Computed values

Within r²SCAN+rVV10 with independent particles and HSE06's gap, at 800 nm, potassium zinc arsenide (KZnAs) (space group P6₃/mmc) (gap: HSE06, wavelength: 800, thickness: 500) is found to have an index of refraction n for 800 nm light of 3.13 and an optical birefringence at 800 nm of 1.194.